DFT results

formula	space group	case	theory	hole conductivity effective mass (directional harmonic mean) [m_0]
Ge2Bi2S5	Cm	-	DFT (r2SCAN)	0.609
C6H10S6	C2	under 6 GPa	rVV10	2.376